DFT results

At the r2SCAN+rVV10//rev-vdW-DF2 level, the reaction Rh(C2H4)2(Cp)* → Rh(C2H4)2* + (Cp)* on Rh(111) precovered with 7.6 CO per nm² (slab cell with a surface area of 1.57 nm²) (remark: the same calculation in rev-vdW-DF2 missed its lab check on clean surfaces' barriers; DFT didn't follow the whole path; the slab's lower magnetic state isn't used) shows a barrier height from the adsorbed reactant to the transition state of 0.66 eV.
According to optB88-vdW//rev-vdW-DF2, the dissociation of adsorbed HCOOH into adsorbed HCOO and H on PF3-precovered Ir(111) (2.9 PF3 per nm²) (slab cell with a surface area of 1.03 nm²) (remark: the same calculation in rev-vdW-DF2 missed its lab check on clean surfaces' barriers) has a barrier height from the adsorbed reactant to the transition state of 0.40 eV, a reverse activation energy relative to the separately adsorbed products of 0.97 eV and a transition-state energy relative to that on the clean surface, both referenced to the gas phase of -0.04 eV.
According to rev-vdW-DF2, the reaction Ru(C2H5)Cp(CO)2* → RuCp(CO)2* + C2H5* on Ru(10-15) precovered with 8.9 NH per nm² (slab cell with a surface area of 1.69 nm²) (remark: this method missed its lab check on clean surfaces' barriers) has a barrier height from the adsorbed reactant to the transition state of 1.64 eV and an ETS − E(gas-phase reactant) of 0.01 eV.